DFT results

## hydroxylated monoclinic HfO₂ (1̄11) facet with 2.3 terminal OH and 2.3 μ-OH groups per nm², surface Hf atom (bonded to 6 O, and to O of the adsorbate; 1.6 Å below the adsorbate-free surface's top heavy atom) beside the adsorbed product of the step Ru(dmbd)(CO)3 → Ru(dmbd)(CO)2* + CO (dmbd = 2,3-dimethylbutadiene), coverage = 0.76/nm2
r2SCAN ΔSCF on r2SCAN+rVV10 geometries results
remark: its lab check passed, but had no case like this; its calibration, in a metal, may not carry over; the product may have lower forms; less sure for a transition metal in a compound
Hf 4f7/2 binding energy (referenced to the vacuum level of the adsorbate-free surface, calibrated to one measured line): 21.63 eV